Within PBEsol, CuF₂·2H₂O (#12) is found to have a width of the frontier d band of 0.86 eV, a strongest hopping in the frontier d bands of 0.102 eV, a dimensions in which the strong hoppings join the ions of 2 and a spread of the frontier d orbitals' levels of 0.00 eV. Within an optimally tuned hybrid (PBE-based), Cs₂TlYI₆ (#225) is found to have a tuned share of exact exchange at short range of 48.7 % and a spread of the Wannier function that it's tuned on of 2.49 Å².